First-principles data

DFT (PBEsol) gives the lead nickel nitride Pb2NiN2 (Fmmm, orthorhombic) (remark: doubtful: it relaxed to a cell whose proportions differ from the given one's by over 8%) an E_f of 0.6 eV atom⁻¹.

r2SCAN meta-GGA predicts that intermetallic HfPd2Mg (P6_3/mmc, hexagonal) has an E_f of -0.6 eV atom⁻¹.

r2SCAN meta-GGA gives Cu3BiS4 (P-43m) an E_f of -0.3 eV atom⁻¹.

DFT (PBEsol) predicts that chalcopyrite BeCN2 has an E_f of -0.5 eV atom⁻¹.

DFT (PBEsol) gives Ba3AsCl3 (Pm-3m, cubic) an E_f of -2.1 eV atom⁻¹.

DFT (PBEsol) predicts that Ge6Se5Te (C2/m, monoclinic) has an E_f of -0.2 eV atom⁻¹.

HSE06 hybrid DFT predicts that intermetallic Zr2AuZn (I4/mmm, tetragonal) has an E_f of -0.3 eV atom⁻¹.

r2SCAN meta-GGA gives Sr2LuBiO6 (Fm-3m) an E_f of -2.6 eV atom⁻¹.